DFT results

## wurtzite magnesium telluride
NEVPT2 results
Co(II) ⁴T1(F) d–d band energy: 0.643 eV
E(⁴T_1(P)) of Co²⁺: 2.25 eV

## orthorhombic Zn₂GaO₂N (Cmc2₁, No. 36)
NEVPT2 results
Co(II) ⁴T1(F) d–d band energy: 0.871 eV
E(⁴T_1(P)) of Co²⁺: 2.42 eV

## HgCd2Te2Se (Cmc21)
NEVPT2 results
Co(II) ⁴T1(F) d–d band energy: 0.609 eV
E(⁴T_1(P)) of Co²⁺: 2.22 eV

## cadmium(II) telluride
NEVPT2 results
Co(II) ⁴T1(F) d–d band energy: 0.569 eV
E(⁴T_1(P)) of Co²⁺: 2.19 eV

## CuZn2GaTe4 (I-42m)
NEVPT2 results
Co(II) ⁴T1(F) d–d band energy: 0.793 eV
E(⁴T_1(P)) of Co²⁺: 2.32 eV